Simulation summary

Crystal  Case  Method  Remark  Pb-Te distance for Pb with 5 neighbors [Å]  Shortest Pb–Se bond length for 5-coordinate Pb [Å]  Longest Pb–Se contact around Pb in 5-fold coordination [Å]  Sn-Se distance for Sn with 5 neighbors [Å]  Shortest Sn–Te bond length for 5-coordinate Sn [Å]  Longest Sn–Te contact around Sn in 5-fold coordination [Å]
SnS-type PbSnSeTe monolayer with an upper Sn–Te sublayer and a lower Pb–Se sublayer  relaxed from a polar initial structure  r2SCAN+rVV10  not checked against measurements  2.97  3.03  3.28  2.70  3.10  3.23